Simulation summary

a free-standing (111) film of 5 cation layers cut from rhombohedral (R3) HfO2, indexed on a 5.1 × 5.1 × 5.1 Å cell, with 4 H2O taken up on each face per 44 Å² cell, faces named by its polarization as cut
functional: LDA on r²SCAN+rVV10 geometries
remark: not checked against measurements; the film left that phase as it relaxed, and what it became depends on the search
slab energy in excess of the bulk crystal and free H2O at 0 K, divided by the total area of both surfaces: -0.932 J/m^2
energy measured from the monoclinic (P21/c) bulk and a reservoir of free H2O at 0 K: -73.3 meV per cation

substrate-free ZrO2 film with a thickness of 8 cation layers, cut parallel to the (101) plane of the polar Pca21 crystal, polar axis along c, under -1.5% biaxial strain, clean surfaces labeled by the as-cut polarization
functional: one-shot HSE06 on r²SCAN+rVV10 orbitals and geometries
remark: not checked against measurements; the film left that phase as it relaxed, and what it became depends on the search
surface excess energy per unit area, averaged over both sides and referenced to the equally strained crystal: 1.704 J/m^2
energy with respect to strain-free monoclinic bulk (P21/c): 556.5 meV per cation

substrate-free Hf0.5Zr0.5O2 film with a thickness of 2 cation layers, cut parallel to the (001) plane of the polar Pca21 crystal, polar axis: c, cation order: alternating Hf/Zr planes, substitution: 2 F for one O, substitutions per face: 2 per 26 Å² cell, face labels: by as-cut polarization
functional: r²SCAN on r²SCAN+rVV10 geometries
remark: not checked against measurements; the film left that phase as it relaxed, and what it became depends on the search
area-normalized excess energy ΔE/2A (average of both faces, relative to the crystal and free HF and H2O at 0 K): -1.586 J/m^2
energy with respect to the bulk monoclinic (P21/c) phase and isolated HF and H2O molecules at 0 K: -1253.9 meV per cation
vacuum level (VL) offset of the +P face with respect to the −P face: 0.00 eV